Computed values

According to r²SCAN+rVV10, the reaction AlEt3 → AlEt2* + Et* (AlEt3 = triethylaluminium) at a full inhibitor layer of aniline (bound by aniline → C6H6N* + ½ H2; 5.4 per nm²), less one molecule per cell, on Cu (111), bare (lateral cell area: 1.48 nm²) (remark: not checked against measurements; from a constrained structure, not a true saddle) has an apparent activation energy relative to the separated reactants of 2.31 eV, a surface reaction barrier starting from the adsorbed state of 3.04 eV and an ETS(inhibited) − ETS(uninhibited), each at its best site of 3.62 eV.

At the ωB97M-V//r²SCAN+rVV10 level, the reaction O-H* + Hf(NMe2)4 → O-Hf(NMe2)3* + HNMe2 (Hf(NMe2)4 = tetrakis(dimethylamido)hafnium) at a full inhibitor layer of octylphosphonic acid (bound by OctPO3H2 + OH* → PC8H17O3* + H* + H2O; 5.0 per nm²), less one molecule per cell, on amorphous HfO2 with 6.7 OH per nm² (1.19 nm² cell) (remark: not checked against measurements; from a constrained structure, not a true saddle; one patch of a glass that a learned potential made; the reference layer relaxed to a lower form) shows an apparent activation energy relative to the separated reactants of 4.44 eV, a surface reaction barrier starting from the adsorbed state of 5.27 eV and an ETS(inhibited) − ETS(uninhibited), each at its best site of 6.57 eV.

At the r²SCAN+rVV10 level, the reaction Mo(CO)6 → Mo(CO)5* + CO* at a full inhibitor layer of butanethiol (bound by BuSH → C4H9S* + ½ H2; 5.9 per nm²), less one molecule per cell, on Mo (110), bare (lateral cell area: 1.54 nm²) (remark: not checked against measurements; the inhibitors move aside, over an unknown barrier; the top may be a constrained point on the way into the layer; the top of the way in, as none of the reaction's own was located) shows an apparent activation energy relative to the separated reactants of 1.21 eV and an ETS(inhibited) − ETS(uninhibited), each at its best site of 6.52 eV.

According to r²SCAN+rVV10, the reaction [C3H7O]* + MoCl5 → Cl* + [C3H7O]MoCl4 at a full inhibitor layer of isopropanol (bound by iPrOH → C3H7O* + ½ H2; 5.0 per nm²) on bare (100) face of TiN (lateral cell area: 1.78 nm²) (remark: not checked against measurements; from a constrained structure, not a true saddle) has an apparent activation energy relative to the separated reactants of 0.47 eV.

According to HSE06-D3(BJ)//r²SCAN+rVV10, the reaction Ru(EtCp)2 → C14H17Ru* + H* (by C-H scission; Ru(EtCp)2 = bis(ethylcyclopentadienyl)ruthenium) at a full inhibitor layer of pyridine (bound by pyridine → C5H4N* + H*; 2.0 per nm²), less one molecule per cell, on OH-terminated a-MoO3 (4.1 OH/nm²) as a model for molybdenum native oxide (lateral cell area: 1.46 nm²) (remark: not checked against measurements; an unconfirmed saddle; its electronic state is in doubt; one patch of a glass that a learned potential made) has an apparent activation energy relative to the separated reactants of 1.33 eV, a surface reaction barrier starting from the adsorbed state of 2.30 eV and an ETS(inhibited) − ETS(uninhibited), each at its best site of 1.34 eV.

According to r²SCAN+rVV10, the reaction Si(OH)(OtBu)3 → C12H27O4Si* + H* (by O-H scission; Si(OH)(OtBu)3 = tris(tert-butoxy)(hydroxy)silane) at a full inhibitor layer of aniline (bound by aniline → C6H6N* + ½ H2; 1.9 per nm²), less one molecule per cell, on Ru (0001), bare (lateral cell area: 1.57 nm²) (remark: not checked against measurements; an unconfirmed saddle) has an apparent activation energy relative to the separated reactants of -1.83 eV, a surface reaction barrier starting from the adsorbed state of 0.06 eV and an ETS(inhibited) − ETS(uninhibited), each at its best site of -0.51 eV.

At the optB88-vdW//r²SCAN+rVV10 level, the reaction O-H* + Ru(EtCp)2 → O-Ru(EtCp)* + EtCpH (Ru(EtCp)2 = bis(ethylcyclopentadienyl)ruthenium) at a full inhibitor layer of benzoic acid (bound by PhCOOH + OH* → C7H5O2* + H2O; 3.4 per nm²) on a-SiO2 slab with 4.1 surface OH per nm² (lateral cell area: 1.45 nm²) (remark: not checked against measurements; from a constrained structure, not a true saddle; one patch of a glass that a learned potential made; the slab has a lower form) shows an apparent activation energy relative to the separated reactants of 5.73 eV and a surface reaction barrier starting from the adsorbed state of 6.82 eV.

According to rev-vdW-DF2//r²SCAN+rVV10, the reaction C3H7O* + H2O → iPrOH + OH* at a full inhibitor layer of isopropanol (bound by iPrOH → C3H7O* + ½ H2; 4.0 per nm²) on W (110), bare (lateral cell area: 1.48 nm²) (remark: r2SCAN+rVV10 missed its lab check on layers' densities and losses; the top comes before the co-reactant splits) has an apparent activation energy relative to the separated reactants of -0.22 eV.